1. P4/nmm CaHCl(001) on Pnma InSbS3(001): r2SCAN+rVV10 work of separation 0.21 J/m², shortest distance across 3.37 Å, interface dipole -0.12 eV
2. Cr (110)/ML TiS3 contact: r2SCAN+rVV10 with HSE06 band edges (remark: the sheet didn't stay whole; this method failed a lab check: a barrier's change between two contacts, against spectra) electron barrier -0.063 eV, hole barrier 1.178 eV
3. Hf5Ga3/Si (111): r2SCAN with HSE06 band edges (remark: this method failed its lab check) electron barrier 0.44 eV, hole barrier 0.68 eV
4. tetragonal AgAlSe2 (110)/rhombohedral RbHoO2 (10-11) heterojunction: r2SCAN+rVV10 with HSE06 band edges (remark: 4f levels left out) valence offset (film less substrate) 0.95 eV, conduction offset (film less substrate) -1.81 eV
5. P-62m Pd2Si(0001) on P-3m1 MgBr2(0001): r2SCAN+rVV10 with HSE06 band edges (remark: this method failed a lab check: a barrier's change between two metals on one substrate) electron barrier 1.04 eV, hole barrier 4.42 eV
6. cubic Cs2PbCl6 (111)/trigonal CaMg2N2 (0001) heterojunction: r2SCAN+rVV10 with HSE06 band edges valence offset (film less substrate) -1.97 eV, conduction offset (film less substrate) -2.86 eV
7. largely disordered Mo3Sr gate on HfO2, with 4.5 interfacial O atoms per nm²: r2SCAN with HSE06 band edges (remark: a learned potential made the glass; doubtful) hole barrier 4.34 eV
8. film of orthorhombic Ti3B4 (001) on hexagonal CrSi2 (10-10): r2SCAN+rVV10 shortest distance across 2.28 Å
9. In(101) on YAlO3(001) (orthorhombic perovskite structure): r2SCAN+rVV10 spacing 2.31 Å
10. P4/nmm SnO(001) on P-4m2 Ga2AsP(100) [zincblende (110)]: r2SCAN+rVV10 work of separation 0.53 J/m², shortest distance across 2.72 Å, interface dipole -0.87 eV
11. film of tetragonal TiGa3 (101) on trigonal Te (10-10): r2SCAN+rVV10 (remark: this method failed a lab check: work of separation) work of separation 1.67 J/m²
12. Fm-3m Co2MnAl(110) on Pnnm PtO2(100): r2SCAN+rVV10 (remark: this method failed a lab check: work of separation) work of separation 3.81 J/m²
13. Ru (0001)–Li2O (111) interface: r2SCAN+rVV10 (remark: this method failed a lab check: a work of adhesion's change between two substrates) work of separation 0.68 J/m², work of adhesion (at most twice the metal's surface energy) 0.68 J/m², contact angle 142 degrees
14. Zr3Co/ZnO (000-1): r2SCAN with HSE06 band edges (remark: this method failed its lab check) electron barrier -0.07 eV, hole barrier 2.57 eV
15. hexagonal Nb3Se4 (10-10)/cubic Li2Se (110) contact: r2SCAN+rVV10 with HSE06 band edges (remark: this method failed a lab check: a barrier's change between two metals on one substrate) electron barrier 1.47 eV, hole barrier 2.21 eV
16. Im-3m W(110) on Pnma HfSi(110): r2SCAN+rVV10 work of separation 4.08 J/m², shortest distance across 2.46 Å, contact potential 0.98 eV
17. BaxSr1−xTiO3 (x = 0.5)–SrSnxTi1−xO3 (x = 0.75) heterointerface on SrTiO3(001): a dielectric-dependent hybrid+SOC (remark: this method failed a lab check: barrier for electrons) electron barrier from the first layer into the second 1.421 eV
18. Pm-3n W(100) on F-43m AlP(110): r2SCAN+rVV10 (remark: this method failed a lab check: work of separation) work of separation 3.01 J/m²
19. YSb/SiGe (100): r2SCAN with HSE06 band edges (remark: this method failed its lab check) electron barrier 0.53 eV, hole barrier 0.50 eV
20. P-3m1 HfSe2(0001) on I-42d AgInTe2(001): r2SCAN+rVV10 with HSE06 band edges valence offset (film less substrate) -0.14 eV, conduction offset (film less substrate) 0.06 eV
21. Al0.5625Ga0.4375As0.0625Sb0.9375–In0.0625Al0.875Ga0.0625As0.1875Sb0.8125 heterointerface on GaSb(110): HSE06+SOC electron barrier from the first layer into the second 0.002 eV, hole barrier from the first layer into the second 0.195 eV, calculated first layer's gap 1.265 eV, calculated second layer's gap 1.462 eV
22. ErAs(001)//GaAs(001) interface (As-terminated), Mg_Ga substitutional, 1.56×10¹⁴ per cm²: HSE (remark: an idealized interface; the same calculation in r2SCAN failed its lab check on Si and Ge) energy relative to the main interface site (in place of Ga, in the interior of GaAs) 0.29 eV, energy relative to the main interface site (in place of Ga, in the fourth atomic layer of GaAs) 0.00 eV, energy relative to the main interface site (in place of Ga, in the second atomic layer of GaAs) 0.07 eV
23. Er3Si5 on Si(111), with segregated Cl: r²SCAN interface energy 0.06 J/m²
24. film of cubic AlP (110) on tetragonal CuGaS2 (110), lattice match 4: r2SCAN+rVV10 work of separation 0.69 J/m², shortest distance across 2.19 Å, interface dipole -0.05 eV
25. Fm-3m YSe(100) on Pm-3m Pd3Sn(100): r2SCAN+rVV10 work of separation 2.64 J/m², shortest distance across 2.92 Å, contact potential -2.27 eV
26. PbZrxTi1−xO3 (x = 0.5)–PbSnxTi1−xO3 (x = 0.75) heterointerface on PbSn0.75Ti0.25O3(001): a dielectric-dependent hybrid+SOC (remark: this method failed a lab check: barrier for electrons) electron barrier from the first layer into the second -0.116 eV
27. Pnma LaCrO3(001) on F-43m SiC(110): r2SCAN+rVV10 with HSE06 band edges valence offset (film less substrate) -1.67 eV, conduction offset (film less substrate) 0.51 eV
28. cubic CuI (110)/tetragonal AgInSe2 (110) heterojunction: r2SCAN+rVV10 (remark: not checked against measurements) valence offset (film less substrate) 0.76 eV, conduction offset (film less substrate) 1.95 eV
29. InAs–Al0.3125Ga0.6875As0.125Sb0.875 heterointerface on InAs0.6875P0.3125(001): HSE06+SOC electron barrier from the first layer into the second 1.107 eV, hole barrier from the first layer into the second -0.427 eV, calculated first layer's gap 0.310 eV, calculated second layer's gap 0.989 eV
30. cubic Pd16S7 (110)/rhombohedral RbTbSe2 (10-14) contact: r2SCAN+rVV10 with HSE06 band edges (remark: this method failed a lab check: a barrier's change between two metals on one substrate; 4f levels left out) electron barrier 1.29 eV, hole barrier 1.25 eV
31. F-43m BP(110) on Fm-3m HfO2(111): r2SCAN+rVV10 with HSE06 band edges valence offset (film less substrate) 3.44 eV, conduction offset (film less substrate) -0.04 eV
32. Sc0.8Si0.2O0.97N0.42/GaN interface: dielectric-dependent PBE0 (remark: a learned potential made the glass) calculated insulator gap 4.718 eV